r²SCAN run on near-interface oxygen vacancy in a-HfO₂/a-InGa₃Zn₂O₈, 0.7 Å into the amorphous InGa3Zn2O8 from interface 1, at a site bonded to 1 Ga + 1 Hf + 1 Zn (remark: one site in one model; one charge is only metastable; the glass itself may hold the carrier; a nearby site is lower; a lower state of another sort isn't counted; not converged with the cell's size; a lower structure may be missing; the same calculation in HSE06 missed its lab check) finished: (+2/0) charge transition level above the VBM of amorphous InGa₃Zn₂O₈ = 2.12 eV
HISS run on near-interface oxygen vacancy in a-Al₂O₃/a-InGa₃Zn₂O₈, 2.6 Å into the amorphous InGa3Zn2O8 from interface 1, at a site bonded to 1 Ga + 2 Zn (remark: one site in one model; a metastable level in HSE06; the glass itself may hold the carrier; includes a wider rearrangement of the stack; not converged with the cell's size; a lower structure may be missing; the same calculation in HSE06 missed its lab check) finished: (+2/+1) charge transition level above the VBM of amorphous InGa₃Zn₂O₈ = 3.79 eV